Calculated properties

Calculations on gray tin (Sn) with DFT-LDA (remark: doubtful) yield a mean density of states in a window of roughly ±0.2 eV centred on EF of 0.095 states/eV per atom. With LDA (VWN), we obtain for a sheet of 2H-TaS2 (P63/mmc) (3 layers) a mean density of states in a window of roughly ±0.2 eV centred on EF of 0.754 states/eV per atom. Calculations on ordered W0.5Mo0.5C (Imm2, No. 44) with GGA-PBE yield a mean density of states in a window of roughly ±0.2 eV centred on EF of 0.185 states/eV per atom and an average band velocity magnitude at EF of 5.258 10⁵ m/s. With WC, we obtain for Cu3Au-type Pt3Mn(111) (11.3 Å thick) a mean density of states in a window of roughly ±0.2 eV centred on EF of 0.933 states/eV per atom, a spin polarisation in the vicinity of the Fermi level of 7.31 % and a highest spin magnetic moment among all atomic sites of 4.018 Bohr magnetons. Calculations on a free-standing 2D crystal of MoReS4 (C2/m, No. 12) (2 monolayers) with r²SCAN yield a mean density of states in a window of roughly ±0.2 eV centred on EF of 0.434 states/eV per atom. With r²SCAN, we obtain for a free-standing 2D crystal of NbO2 (P6_3/mmc, No. 194) (1L) a mean density of states in a window of roughly ±0.2 eV centred on EF of 0.750 states/eV per atom. With vdW-DF-cx, we obtain for Al2Ti (Fm-3m, No. 225) a mean density of states in a window of roughly ±0.2 eV centred on EF of 0.642 states/eV per atom and an average band velocity magnitude at EF of 4.168 10⁵ m/s. With DFT-LDA, we obtain for a free-standing 2D crystal of CuSnO2 (P4mm, No. 99) (3 monolayers) (remark: doubtful) a mean density of states in a window of roughly ±0.2 eV centred on EF of 0.315 states/eV per atom.